beta-silicon nitride, interstitial Si (Siᵢ), charge state +2 by r2SCAN meta-GGA => Bader charge of Si (one atom 0.0 Å from the defect's centre) 1.30 e, Bader charge of N (mean over 2 atoms 2.1 Å from the defect's centre) -2.32 e, Bader charge of N (mean over 2 atoms 2.5 Å from the defect's centre) -2.27 e, Bader charge of Si (one atom 2.6 Å from the defect's centre) 3.06 e, Bader charge of Si (one atom 2.7 Å from the defect's centre) 3.07 e, Bader charge of Si (one atom 2.8 Å from the defect's centre) 3.07 e
α-quartz silica in P3₂21, No. 154, complex formed by a substitutional Sn impurity at the Si site and a substitutional N impurity at the O site (Sn_Si–N_O), charge state -1 by r2SCAN meta-GGA => Bader charge of Si (one atom 3.4 Å from the defect's centre) 3.22 e, Bader charge of O (mean over 2 atoms 3.4 Å from the defect's centre) -1.62 e, Bader charge of Si (one atom 3.5 Å from the defect's centre) 3.23 e, Bader charge of O (one atom 3.7 Å from the defect's centre) -1.62 e, Bader charge of Si (one atom 3.9 Å from the defect's centre) 3.22 e, Bader charge of Si (one atom 4.0 Å from the defect's centre) 3.22 e
NiSi(010) (clean surface, Pnma indexing, b = shortest axis), surface Si atom (bonded to 4 Ni and Si, and to S of the adsorbate; level with the adsorbate-free surface's top heavy atom) beside intact adsorbed thiophene, adsorbate coverage of 0.89 per nm² by r²SCAN on r²SCAN+rVV10 geometries (remark: the thin slab distorts; the surface is metastable, as it has a lower form) => Bader charge of Si (ground state) 0.50 e, Bader charge of Si (with the core hole, counting its charge) -0.30 e
4H-silicon carbide, substitutional P impurity at the C site (P_C), polytype 4H, defect charge +1, C position with 4-fold Si coordination at 1.89 Å by r2SCAN meta-GGA => Bader charge of Si (mean over 4 atoms 2.1 Å from the defect's centre) 2.67 e, Bader charge of C (mean over 9 atoms 3.1 Å from the defect's centre) -2.73 e, Bader charge of C (mean over 3 atoms 3.2 Å from the defect's centre) -2.72 e, Bader charge of Si (one atom 3.2 Å from the defect's centre) 2.73 e
clean (100) surface of silicon with p(2×2) ordering of buckled dimers, surface Si atom (bonded to 3 Si, and to As of the adsorbate; 0.5 Å below the adsorbate-free surface's top heavy atom) beside intact adsorbed AsH3, adsorbate coverage of 0.85 per nm² by r²SCAN on r²SCAN+rVV10 geometries (remark: at best metastable, as a reacted form is lower) => Bader charge of Si (ground state) -0.02 e, Bader charge of Si (with the core hole, counting its charge) -0.90 e
pristine Ru(0001), Si atom (bonded to O and 3 C) of intact adsorbed SiMe3(OEt), adsorbate coverage of 0.99 per nm² by r²SCAN on r²SCAN+rVV10 geometries (remark: at best metastable, as a reacted form is lower) => Bader charge of Si (ground state) 2.89 e